La2SbSe (space group Fd-3m) was studied in PBEsol, where its enthalpy of formation equals -1.6 eV atom⁻¹.

Within r²SCAN, Li7Nb12S24 (space group P-1, No. 2) is found to have an enthalpy of formation of -1.4 eV atom⁻¹.